Computed values

Compound	Case	Method	Remark	Result
a single Ir adatom at an A step (with a square microfacet), with Zn in every second site of its edge, of Ir(111)	-	transition-state theory on r2SCAN+rVV10	this method missed its lab check on barriers; the adatom is metastable, as it's lower once it enters or rearranges the surface; the added element's arrangement is assumed	hop frequency per pathway on the terrace at 25 °C 85000 s⁻¹; hop frequency per pathway on the terrace at 100 °C 2.7e+06 s⁻¹; hop frequency per pathway on the terrace at 250 °C 1.4e+08 s⁻¹; hop frequency per pathway on the terrace at 400 °C 1.3e+09 s⁻¹
CH3N(CH3)CH2CN(CH3)CH3* → CH3N(CH2)CH2CN(CH3)CH3* + H* on Ni(111)	-	harmonic transition-state theory on rev-vdW-DF2	this method missed its lab check on barriers	decadic logarithm of the forward rate coefficient in s⁻¹ at 200 °C 6.4; decadic logarithm of the forward rate coefficient in s⁻¹ at 300 °C 7.5; decadic logarithm of the forward rate coefficient in s⁻¹ at 400 °C 8.3; log10 kb (s⁻¹ per site, unit coverages) at 300 °C 5.6
bare Cu(111) vs. a-SiO2 (4.1 OH/nm²)	initial uptake of tetrakis(ethylmethylamido)hafnium after the inhibitor 3-hexyne (100 Pa; a full layer wherever it stays), precursor at 10 Pa	transition-state theory on optB88-vdW//r2SCAN+rVV10 (no better than guessing on published processes)	r2SCAN+rVV10 missed its lab check on sticking probabilities; first steps on ideal surfaces, not a film's selectivity; one patch of a glass that a learned potential made; the slab has a lower form; this approach missed its lab check on selectivity; uptake on Cu(111) is rough; uptake on SiO2 may be too high	log10(R_Cu(111)/R_SiO2) for uptake at 150 °C 0.0; log10(R_Cu(111)/R_SiO2) for uptake at 250 °C 0.0; log10(R_Cu(111)/R_SiO2) for uptake at 350 °C -0.3
a single Cu adatom on Cu(111) with Au in a quarter of its top layer	-	r2SCAN+rVV10	the added element's arrangement is assumed	adatom–Cu bond length (shortest) at the most stable site 2.36 angstrom; perpendicular height over the clean surface's highest atom, in the most favorable site 1.57 angstrom; Bader charge q in the most favorable site 0.12 e; abs(ms) of the adatom from Hirshfeld partitioning, lowest-energy adsorption site 0.00 μB